DFT results

At the r²SCAN (our DFT code) level, O on a monolayer Re skin over an Ir interlayer on Re(0001) shows a O adsorption energy at 1/4 ML of -3.72 eV, a O adsorption energy from 1/4 to 1/2 ML of -3.62 eV, a change in work function at 1/4 ML of -0.17 eV and a upright O vibration at 1/4 ML of 536 cm⁻¹.

According to BEEF-vdW (Quantum ESPRESSO), oxygen on Hf(0001) at -3% strain has a O adsorption energy at 1/4 ML of -5.74 eV, a O adsorption energy from 1/4 to 1/2 ML of -5.58 eV, a O adsorption energy from 1/2 to 1 ML of -5.01 eV and a upright O vibration at 1/4 ML of 442 cm⁻¹.

At the r²SCAN (our DFT code, free layers: 2, k points: 12, layers: 4) level, oxygen adsorbed on Ag(111) strained by +5% shows a O adsorption energy at 1/4 ML of -0.764 eV and a change in work function at 1/4 ML of 1 eV.

According to r²SCAN (VASP, four layers), oxygen adsorbed on Al(111) strained by +8% has a O adsorption energy at 1/4 ML of -4.65 eV, a O adsorption energy from 1/4 to 1/2 ML of -5.16 eV, a O adsorption energy from 1/2 to 1 ML of -5.58 eV and a change in work function at 1/4 ML of -0.16 eV.

At the PET-MAD (a learned potential) level, oxygen on Mo_ML/Ti(0001) shows a O adsorption energy at 1/4 ML of -5.59 eV, a O adsorption energy from 1/4 to 1/2 ML of -4.96 eV, a O adsorption energy from 1/2 to 1 ML of -4.74 eV and a upright O vibration at 1/4 ML of 500 cm⁻¹.

According to BEEF-vdW (Quantum ESPRESSO, free layers: 2, layers: 4), oxygen chemisorbed on a one-atom-thick platinum overlayer on osmium on the (0001) face of rhenium at +2.2 percent strain has a O adsorption energy at 1/4 ML of -0.827 eV, a O adsorption energy from 1/4 to 1/2 ML of -0.336 eV, a O adsorption energy from 1/2 to 1 ML of 0.554 eV and a upright O vibration at 1/4 ML of 421 cm⁻¹.

At the the mean of r²SCAN and BEEF-vdW level, chemisorbed oxygen on Ir/Os(0001) capped with one monolayer of Os (+3% strain) shows a O adsorption energy at 1/4 ML of -2.90 eV, a O adsorption energy from 1/4 to 1/2 ML of -2.35 eV, a O adsorption energy from 1/2 to 1 ML of -1.74 eV, a change in work function at 1/4 ML of -0.01 eV, a upright O vibration at 1/4 ML of 467 cm⁻¹ and an energy of swapping the top two layers under oxygen of 0.029 eV/atom.

At the r²SCAN (our DFT code) level, oxygen on a monolayer of W on W on Mo(110) at +2% strain shows a O adsorption energy at 1/4 ML of -4.32 eV and a change in work function at 1/4 ML of 0.01 eV.